DFT results

r²SCAN run on O at the Σ5 (310)[001] symmetric tilt grain boundary in bcc W, interstitial, 1.26 solute atoms per nm² finished: shortest O–W interatomic distance = 2.02 angstrom, net atomic charge of the O solute from Bader analysis = -1.28 e, segregation-induced normal expansion of the grain boundary, relative to the undecorated boundary = 0.08 angstrom